DFT results

tetragonal CuBiOTe (space group P4/nmm, #129), +1.5% uniaxial strain along [100], other dimensions held / rev-vdW-DF2 / density of states within about 0.2 eV of the Fermi energy: 0.119 states/eV per atom